compound & space group & case & theory & remark & ⁶⁷Zn Fermi contact parameter a [MHz] & axial component (A∥ − A_iso)/2 of the ⁶⁷Zn hyperfine tensor [MHz] \\
\hline
wurtzite zinc monoxide & - & substitutional rhodium impurity at the zinc site (Rh_{Zn}), charge +2, spin 1/2, about Cs symmetry, nucleus: Zn with 4 O at 1.92 to 2.09 Å, 3.0 Å from the atom with the most spin, mean of 2 alike & r2SCAN on HSE06 geometries & the isotropic part lacks core polarization & -2.60 & 0.16 \\
indium gallium zinc oxide (InGaZnO4) & P2/m & substitutional lithium impurity at the zinc site neighboring a substitutional tungsten impurity at the indium site (Li_{Zn}–W_{In}), Ga and Zn ordered in rows, charge 0, spin 1, on the In site with 6 O at a mean 2.19 Å, about C1 symmetry, nucleus: Zn with 4 O at 1.96 to 2.03 Å, 3.55 Å from the atom with the most spin & DD-PBE0 on HSE06 geometries & sensitive to the k-mesh; the isotropic part lacks core polarization & 3.09 & 0.18 \\
wurtzite aluminium nitride & P6_3mc & substitutional calcium impurity at the aluminum site neighboring a substitutional zinc impurity at the aluminum site (Ca_{Al}–Zn_{Al}), charge 0, spin 1, about C1 symmetry, nucleus: Zn with 4 N at 1.98 to 2.04 Å, part of the defect, 3.96 Å from the atom with the most spin & PBEsol on HSE06 geometries & the isotropic part lacks core polarization & -9.97 & 2.64 \\
diamond (carbon) & - & zinc at a substitutional site (Zn_{C}), charge 0, spin 1, about C2v symmetry, nucleus: Zn with 4 C at 1.78 to 1.84 Å, part of the defect, 1.84 Å from the atom with the most spin & PBEsol on HSE06 geometries & the isotropic part lacks core polarization & -12.6 & -10.8 \\
beta-Ga2O3 & C2/m & Cl on O's site next to Zn on Ga's site, charge +1, spin 1/2, on the Ga site with 4 O at a mean 1.84 Å and the O site with 3 Ga at a mean 1.91 Å, about C1 symmetry, nucleus: Zn with 3 O at 1.84 to 1.93 Å and 1 Cl at 2.31 Å, part of the defect, 1.93 Å from the atom with the most spin & HSE06 & the isotropic part lacks core polarization & -12.6 & -0.77 \\